Simulation summary

[TASK] N on O's site with added H near the interface of amorphous Al2O3 on β-Ga2O3(-201), depth 3.3 Å in β-Ga₂O₃ (from interface 1) (remark: one site in one model; the passivant doesn't stay bonded at the defect; includes a wider rearrangement of the stack; an unsure charge correction; the same calculation in HSE06 missed its lab check): defect transition energy (+5/+3) measured upward from the top of the β-Ga₂O₃ valence band = 0.27 eV
[TASK] Al on Ga's site with added H near the interface of amorphous SiO2 on β-Ga2O3(-201), depth 2.5 Å in β-Ga₂O₃ (from interface 1) (remark: one site in one model; one charge is only metastable; involves a charge at which the stack's own anions bond to each other; its depth differs with its charge; the same calculation in HSE06 missed its lab check): defect transition energy (+3/+1) measured upward from the top of the β-Ga₂O₃ valence band = -0.29 eV